Simulation summary

Q: What does rSCAN give for the (10-10) surface of CsC8 in P6/mmm (8.6 Å film)?
A: The density of states within about 0.2 eV of the Fermi level is 0.509 states/eV per atom.

Q: What does mTASK give for an Al5AsP3Sb(11-20) slab in R3m (t_film = 6.0 Å)?
A: The ionization potential is 5.3 eV.

Q: What does LDA give for a GaTi3(1 1 1) slab in Pm-3m (t_film = 13.7 Å)?
A: The density of states within about 0.2 eV of the Fermi level is 1.371 states/eV per atom.

Q: What does HSE06 give for an Al2CTi6(1 1 1) slab in Fm-3m (t_film = 18.9 Å) (remark: doubtful)?
A: The work function is 4.2 eV.

Task: estimate the GGA-PBEsol result for a neutral Nb-on-Mo antisite defect in MoNb2V in Fm-3m (supercell size: 32 atoms, reference: pure elements).
Answer: formation energy 0.4 eV

Task: estimate the GGA-PBEsol result for a CdMgSe2(11-20) slab in R-3m (t_film = 7.9 Å).
Answer: calculated smallest direct gap 0.568 eV

Task: estimate the HSE06 result for a neutral Ca vacancy (site 2 of 4) in Ca7Sn2GeN2 in Cmmm (24-atom cell).
Answer: density of states within about 0.4 eV of the Fermi level 0.259 states/eV per atom

Task: estimate the PBEsol+DMFT result for S4SnV in C2/m.
Answer: largest lasting moment of a d shell in the paramagnet 0.664 μB, largest instantaneous moment of a d shell 1.863 μB and mass enhancement of the quasiparticles 1.535

Q: What does HSE06 give for a neutral Ni-on-Al antisite defect in AlCoFeNi in F-43m (supercell of 32 atoms)?
A: The density of states within about 0.4 eV of the Fermi level is 0.179 states/eV per atom, the spin polarisation near the Fermi level is 26.35 % and the largest spin moment on one atom is 3.436 μB.

Task: estimate the HSE06+D3 result for an atomically thin sheet of F6InRh in C2/m (number of layers: 3).
Answer: mean distance to the nearest neighbour 1.986 Å, height between the outermost atoms 11.06 Å and mean spacing of the layers 4.265 Å

Task: estimate the GGA-PBEsol result for Mo4Ta3 in I4/mmm.
Answer: lowest optical phonon at the zone centre (negative if imaginary) 71.00 cm⁻¹

Q: What does r²SCAN give for KV2Br3Cl3 in Cm?
A: The magnetic moment is 0.6 μB/atom.